Computed values

Ti<sub>2</sub>Nb<sub>2</sub>VB<sub>6</sub> [Cmmm] was studied in r2SCAN, where its imaginary dielectric function ε<sub>2</sub> (interband only) at 0.5 eV equals 53, its imaginary dielectric function ε<sub>2</sub> (interband only) at 0.75 eV equals 49, its imaginary dielectric function ε<sub>2</sub> (interband only) at 1 eV equals 36, its imaginary dielectric function ε<sub>2</sub> (interband only) at 1.25 eV equals 32, its imaginary dielectric function ε<sub>2</sub> (interband only) at 1.5 eV equals 32 and its imaginary dielectric function ε<sub>2</sub> (interband only) at 2 eV equals 23.